First-principles data

According to rMS-RPBEl, orthorhombic Mo3Pt3Co2 (space group Pmm2, No. 25) (under +1.5% shear between [001] and [100]) has a density of states within about 0.2 eV of the Fermi energy of 0.797 states/eV per atom, a spin polarization near the Fermi level of -15.13 % and a largest single-site spin moment (m_max) of 1.706 μ_B.

According to r²SCAN+rVV10, Ni6Ga2In (space group C2/m) has a density of states within about 0.2 eV of the Fermi energy of 0.799 states/eV per atom.